When vacancy-compensated Sr-doped Pca2₁ Hf₀.₅Zr₀.₅O₂, Sr on 3.12% of cation sites and vacancies on 1.56% of O sites (biaxially strained (-1%) (001) film, single Zr₁₆Hf₁₅SrO₆₃ SQS, coherent polarization reversal, O-crossing path through Pbcm (cation planes traversed)) is calculated with r2SCAN+rVV10, the mean anion–cation relative displacement is 0.681 Å and the effective anion charge averaged over the switching path is -2.00 e.
We ran ωB97X-D3(BJ) on the gas-phase protolysis SiH(CH3)(NH2)2 + NH3 → SiH(NH2)3 + CH4 and found that its ΔS‡(298 K, 1 bar) relative to separated reactants on the singlet surface is -173.0 J/(mol K) and its ΔZPVE from the separated reactants to the singlet TS is 1.4 kJ/mol.
When the band of the bend of OH bonded to Ga (one mode per cell) at the reacting site after the step Ga-O-H* + HfCl4 → Ga-O-HfCl3* + HCl (earlier: GaMe3 binds at O-H and loses Me as CH4, then H2O replaces the grafted group's Me with OH, releasing CH4 (twice)) on Q³ α-cristobalite SiO₂(101) surface (4.9 SiOH nm⁻²) (simulation cell of 1.6 nm²) is calculated with rev-vdW-DF2 (remark: such values missed their lab check in r2SCAN+rVV10; the product may have lower forms), the ω_harm is 875 cm⁻¹.
When a C atom (bonded to H, 2 C and Mo; C-C 1.39 to 1.42 Å, C-Mo 2.42 Å; one of 5 alike) of intact adsorbed Mo(C6H6)2 on adsorbate-free W (110) facet (adsorbed at a surface density of 0.88 × 10¹⁴ per cm²) is calculated with r2SCAN on r2SCAN+rVV10 geometries (remark: partly dissociated, with a bond stretched by over 18%), the C Bader charge (ground state) is -0.06 e and the spread of initial-state C 1s binding-energy shifts over like sites (maximum minus minimum) is 0.23 eV.
We ran rev-vdW-DF2 on an ordered monolayer of the thiol C6HF5S (R-SH → RS* + ½ H2, R = pentafluorophenyl) on unmodified NiAl (110) surface (grafting density 4.33 molecules/nm², 2 per simulation cell) and found that its average number of bonds to the surface is 4 per molecule, its average adsorbate–substrate bond length d(S–Ni) is 2.25 Å and its average adsorbate–substrate bond length d(S–Al) is 2.55 Å.
When the Hᵢ-Cd(Ga) complex in zinc blende gallium monophosphide (charge -1, spin 1/2, about C3v symmetry, nucleus: P with 3 Ga at 2.32 to 2.33 Å and 1 Cd at 2.50 Å, 5.6 Å from the atom with the most spin, mean of 3 alike) is calculated with r2SCAN on HSE06 geometries (remark: this charge is never the stable one; the isotropic part lacks core polarization), the isotropic component of the phosphorus-31 hyperfine tensor is 48.2 MHz and the ³¹P dipolar HFC A_dip (A∥ = A_iso + 2A_dip) is 4.40 MHz.
When an O atom (bonded to 2 In and 1 Zn at 1.96 to 2.14 Å) in a-InZnO (In:Zn = 1:2) (non-defective cell, melt-quench realization 4) is calculated with LAK on r2SCAN geometries (remark: such values missed their lab check; a learned potential made the glass), the ¹⁷O quadrupolar coupling constant C_Q is 5.00 MHz.
When the band of the up-and-down vibration of H bonded to three Ru (the higher in wavenumber of 2 such; 3 modes per cell) at the reacting site after the step SiH2* → SiH* + H* (earlier: SiH4 dissociates at its bond to H, then the fragment gives H to the face) on bare Ru(0001) (1.0 nm² cell) is calculated with rev-vdW-DF2 (remark: such values missed their lab check in r2SCAN+rVV10; one H had left the Si atom beforehand, which the equation doesn't show; the product may have lower forms), the ω_harm (intensity-weighted mean) is 1184 cm⁻¹.
We ran ωB97M-V//r2SCAN+rVV10 on the reaction Zn(CH3)2(g) + H* → ZnCH3* + CH4(g) (exchange with a surface group; the molecule's C atom bonds to the surface group's H atom, and the rest of the molecule stays on the surface) at a surface P atom on H-passivated InP(001) with a 2×2 reconstruction (a single H on every dimer, surface cell of 1.39 nm²) (remark: not checked against measurements) and found that its activation energy from the adsorbed state is 1.28 eV, its E_TS relative to separated reactants is 0.67 eV, its reverse activation barrier measured from the adsorbed final state is 1.93 eV and its max(E_j − E_i) over all states i and later states j of the reaction path, including the desorbed state is 1.28 eV.
We ran RPBE on rescaled r2SCAN geometries on a self-supporting film (orientation (0001), thickness 1.3 nm) of hexagonal tantalum(III) nitride (P6̄m2) (9-atomic-layer slab, Ta termination on both surfaces, ordered H overlayer adsorbed on the upper one at a coverage of 6.7 atoms/nm², 300 K, current ∥ [112̄0]) (remark: not checked against measurements; a slightly lower magnetic state may exist) and found that its ballistic-limit G/W (chemical potential shift Δμ = -0.2 eV) is 6.77 G₀/nm, its ballistic-limit G/W (chemical potential shift Δμ = -0.1 eV) is 5.95 G₀/nm, its ballistic-limit G/W (chemical potential shift Δμ = +0.1 eV) is 4.42 G₀/nm and its ballistic-limit G/W (chemical potential shift Δμ = +0.2 eV) is 4.11 G₀/nm.
We ran r2SCAN+rVV10 on vacancy-compensated Sr-doped Pca2₁ HfO₂, Sr on 6.25% of cation sites and vacancies on 3.12% of O sites ((111) film, 0% epitaxial strain, one Hf₃₀Sr₂O₆₂ SQS supercell) and found that its average length of bonds to Sr is 2.446 Å.
We ran HSE06 on the point defect Be(Al) in 2H-aluminium nitride (charge 0, spin 1/2, about C3v symmetry, nucleus: Al with 4 N at 1.87 to 1.90 Å, 1.89 Å from the atom with the most spin, mean of 3 alike) (remark: the isotropic part lacks core polarization) and found that its ²⁷Al isotropic hyperfine coupling constant is -27.3 MHz and its ²⁷Al anisotropic hyperfine constant b (A∥ = a + 2b) is 1.04 MHz.
We ran HSE06 at r2SCAN's lattice on the Va(O)-Si(Hf) complex in hafnium zirconate (Pc) (orthorhombic (polar), (001) planes occupied alternately by Hf and Zr, defect charge 0, O site with CN = 3, C1 local symmetry) (remark: the structure may be metastable in r2SCAN) and found that its mean Si–O distance (defect Si to 2 O neighbours) is 1.700 Å.
When a shorted capacitor of polar (Pca21) Hf0.5Zr0.5O2 (111) between Ru(0001) electrodes (6 cation planes thick, ordered alloy, hcp Ru strained to fit the film, abrupt single-domain model, polarization counted from cubic fluorite, polarized from bottom to top, with one O vacancy just under cation plane 6 from the bottom (by its place in the cubic fluorite), on a site that is fourfold in the bulk, one per 45 Å², neutral cell, planes counted from the interface that the polarization points away from) is calculated with r2SCAN+rVV10 (remark: not checked against measurements; the vacancy moved to another sort of site, and these values are for that one), the out-of-plane polar cation–anion displacement in cation layer 1 is 0.16 Å, the out-of-plane polar cation–anion displacement in cation layer 2 is 0.19 Å, the out-of-plane polar cation–anion displacement in cation layer 3 is 0.18 Å, the out-of-plane polar cation–anion displacement in cation layer 4 is 0.19 Å, the out-of-plane polar cation–anion displacement in cation layer 5 is 0.18 Å and the out-of-plane polar cation–anion displacement in cation layer 6 is 0.33 Å.
When the S(Si)-Pt(Si) complex in diamond cubic elemental silicon (Fd3̄m) (charge -1, spin 1/2, about Cs symmetry, nucleus: Pt with 4 Si at 2.35 to 2.79 Å and 1 S at 2.40 Å, part of the defect and with the most spin) is calculated with PBEsol on HSE06 geometries (remark: transition-metal guests' couplings missed their lab check; this charge is never the stable one; the orbital term is left out, and may be large), the axial component (A_∥ − A_iso)/2 of the ¹⁹⁵Pt hyperfine tensor is 187 MHz.
When the V_O+H complex in a-InSiO with In:Si = 14:1 (site average) is calculated with HISS (remark: a learned potential made the glass; not checked against measurements; leaves out levels buried in the valence band, so may be too shallow; some of its traps are shallow in r2SCAN, and may ionise in a larger cell), the filled Kohn-Sham defect level relative to the conduction band minimum, charge -1 is -1.01 eV.